Calculated properties

TiAl3-type InPd3 [I4/mmm] was studied in r2SCAN, where its DOS within ~0.2 eV of EF equals 0.362 states/eV per atom, its average Fermi velocity equals 7.236 10⁵ m/s, its polarization-averaged intraband plasma energy equals 5.889 eV, its intraband plasma energy for polarisation parallel to the basal plane equals 5.588 eV, its Drude ħω_p (c-axis component) equals 6.449 eV and its direction-averaged resistivity scaling figure of merit (ρ0λ) equals 11.44 10⁻¹⁶ Ω m².

STi [P-6m2, hexagonal] was studied in PBEsol (remark: doubtful), where its DOS within ~0.2 eV of EF equals 0.186 states/eV per atom.